bare Mo(110) slab, MoCl5 adsorbed on a full inhibitor layer of benzenethiol (bound by PhSH → C6H5S* + ½ H2; 2.0 per nm²), 1.54 nm² cell by r2SCAN+rVV10 → vertical position of the precursor's Mo atom relative to the topmost non-hydrogen atom of the unperturbed layer, positive above 2.8 Å, q_Bader of the adsorbed molecule -0.81 e
bare TiN(100), MoF6 adsorbed on a full inhibitor layer of pyridine (bound by pyridine → C5H4N* + ½ H2; 4.5 per nm²), less one molecule per cell,, 1.78 nm² cell by r2SCAN+rVV10 (remark: it binds more strongly between the inhibitors; its electronic state is in doubt; the adsorbed precursor is ionized, so this holds only at about one per cell) → vertical position of the precursor's Mo atom relative to the topmost non-hydrogen atom of the unperturbed layer, positive above 2.0 Å, q_Bader of the adsorbed molecule -0.98 e